crystal, space group, case, theory, result
ScNiGa4, P2_1/m, "cadmium atom occupying a gallium lattice site (2-fold site), on 1 of 16 sublattice sites", MACE-MPA-0 (machine-learned potential), substitutional energy 0.61 eV
NiCu2Sn4, C2/m, -, r2SCAN, DOS near E_F (about ±0.2 eV) 0.322 states/eV per atom
Ag4Sn(101) surface, I4/m, film thickness 7.1 Å, HSE06, theoretical energy gap 0.00 eV
Li3IrO4, P-1, "magnesium atom occupying a lithium lattice site (site 1 of 2), on 1 of 18 sublattice sites", MS0, net spin magnetic moment per cell 3.051 μ_B; largest single-site spin moment (m_max) 1.063 μ_B